1. product complex of the gas-phase ligand exchange Sc(N(CH3)2)3 + AlH3 → ScH(N(CH3)2)2 + AlH2(N(CH3)2), multiplicity: singlet: PBE0-D3(BJ)//ωB97X-D3(BJ) (remark: not checked against measurements) H − H(separated reactants) at 298 K -237.2 kJ/mol